Formula	System	Functional	Remark	Result
the gas-phase reaction SbCl3(PMe3) → SbCl3 + PMe3	-	r2SCAN-D4//PBE0-D3(BJ)	not checked against measurements	BDE_298 69.5 kJ/mol
monoclinic ZrO2	Fe incorporated on the Zr sublattice, charge -1, spin 5/2, about C1 symmetry, nucleus: O with 2 Zr at 2.03 to 2.04 Å and 1 Fe at 2.05 Å, 2.05 Å from the atom with the most spin	HSE06	-	isotropic ¹⁷O hyperfine constant A_iso -11.3 MHz; anisotropic ¹⁷O hyperfine coupling constant b (A∥ = a + 2b) -3.54 MHz; oxygen-17 quadrupole coupling constant (QCC) -1.15 MHz; electric field gradient asymmetry parameter 0.58; site spin magnetisation (Voronoi-cell integration) 0.121 electrons; l = 0 projected spin population in the atom's PAW sphere 0.007 electrons